DFT results

1. Ti4CN (I-4m2, #119), uniaxial strain ε = +2% along [100]: PET-MAD-S 1.6 (machine-learned potential) strain energy E_s 5.025 meV/atom, uniaxial stress σ (positive in tension) 6.296 GPa
2. V2AlC MAX phase, uniaxial strain ε = +2% along [0001]: PET-OMat-S (machine-learned potential) strain energy E_s 3.800 meV/atom, uniaxial stress σ (positive in tension) 5.149 GPa
3. PtS2 (P-3m1, #164), -0.8% (0001) biaxial strain: GFN1-xTB (tight binding) strain energy E_s 0.344 meV/atom, mean biaxial stress (tension positive) -0.311 GPa
4. AlGa3O6 (Cm), -1% uniaxial strain along [001]: GFN1-xTB (tight binding) strain energy E_s 0.638 meV/atom, uniaxial stress σ (positive in tension) -1.838 GPa
5. ordered Hf0.25Ti0.75O2 (Cm, #8), +6.75% [100]/[010] shear strain: PET-MAD-S 1.6 (machine-learned potential) strain energy E_s 5.847 meV/atom, shear stress τ 2.283 GPa
6. ordered GaP0.5As0.5 (Pmn21, #31), +1% (001) biaxial strain: PET-OMat-S (machine-learned potential) strain energy E_s 1.522 meV/atom, mean biaxial stress (tension positive) 1.082 GPa
7. BaBPF10 (P-62m, #189), +1.5% biaxial (0001) strain at constant perpendicular cell length: DFT-PBE strain energy E_s 0.975 meV/atom, mean biaxial stress (tension positive) 0.953 GPa
8. zinc blende CdS, -0.75% (110) biaxial strain: PET-OMat-S (machine-learned potential) strain energy E_s 0.778 meV/atom, mean biaxial stress (tension positive) -0.636 GPa
9. ordered Sc0.6Al0.4N (R-3m, #166), uniaxial strain ε = -1.5% along [0001]: PET-MAD-S 1.6 (machine-learned potential) strain energy E_s 3.493 meV/atom, uniaxial stress σ (positive in tension) -7.471 GPa
10. GeSiO4 (Cc), -0.8% biaxial strain in the (001) plane: MACE-MPA-0 (machine-learned potential) strain energy E_s 0.466 meV/atom, mean biaxial stress (tension positive) -0.572 GPa
11. CuGaSiO4 (Cc, #9), +1% biaxial (001) strain at constant perpendicular cell length: DFT-r2SCAN strain energy E_s 1.659 meV/atom, mean biaxial stress (tension positive) 2.294 GPa
12. C, two-dimensional crystal, uniaxial ΔL/L_0 = +1% along the in-plane direction orthogonal to a shortest lattice vector: AIREBO (force field) strain energy E_s 2.376 meV/atom, in-plane uniaxial stress (+ tensile, − compressive) 3.094 N/m
13. ordered InTe0.5Se0.5, two-dimensional crystal, biaxial in-plane strain ε = +1.5%: SevenNet-0 (machine-learned potential) strain energy E_s 2.796 meV/atom, avg. in-plane σ_2D (tension > 0) 0.745 N/m
14. KMo3S3 (P63/m, #176), -0.5% (0001) biaxial strain: PET-OMAD-S+D3(BJ) (machine-learned potential) strain energy E_s 0.226 meV/atom, mean biaxial stress (tension positive) -0.394 GPa
15. PtPdAu2 (P2/m), +0.75% uniaxial strain along [100]: PET-MAD-S 1.6 (machine-learned potential) strain energy E_s 0.271 meV/atom, uniaxial stress σ (positive in tension) 0.715 GPa
16. K2BiSbF12 (Cmmm, #65), uniaxial strain ε = +1.5% along [100]: PET-OMAD-S (machine-learned potential) strain energy E_s 0.262 meV/atom, uniaxial stress σ (positive in tension) 0.320 GPa
17. HfZr2TiN4 (Pmm2), +2% uniaxial strain along [100]: PET-OMat-S (machine-learned potential) strain energy E_s 5.444 meV/atom, uniaxial stress σ (positive in tension) 7.486 GPa
18. Sn2STe (Cm), -2% uniaxial strain along [100]: DFT-PBEsol strain energy E_s 1.889 meV/atom, uniaxial stress σ (positive in tension) -1.111 GPa
19. YAlN2 (P3m1, #156), -1.6% (0001) biaxial strain: PET-OMAD-S (machine-learned potential) strain energy E_s 4.302 meV/atom, mean biaxial stress (tension positive) -3.208 GPa
20. Sn4Ge2SeTe5 (P3m1, #156), +3% biaxial (0001) strain at constant perpendicular cell length: SevenNet-0 (machine-learned potential) strain energy E_s 11.48 meV/atom, mean biaxial stress (tension positive) 1.843 GPa
21. Cd2SSe (P3m1), +2.25% biaxial strain in the (0001) plane: PBE+D4 strain energy E_s 6.870 meV/atom, mean biaxial stress (tension positive) 1.788 GPa
22. ordered NbAs0.5P0.5 (Imm2, #44), +2% (100) biaxial strain: MACE-MPA-0 (machine-learned potential) strain energy E_s 12.98 meV/atom, mean biaxial stress (tension positive) 5.999 GPa
23. In4Ga2P3As3 (Cm), +1.5% biaxial strain in the (001) plane: DFT (LDA) strain energy E_s 4.598 meV/atom, mean biaxial stress (tension positive) 2.038 GPa
24. ordered Mg0.5Cd0.5Te (I-42d, #122), uniaxial strain ε = +2% along [001]: PBE0 (remark: doubtful: it includes the strain energy of another functional's geometry) strain energy E_s 0.567 meV/atom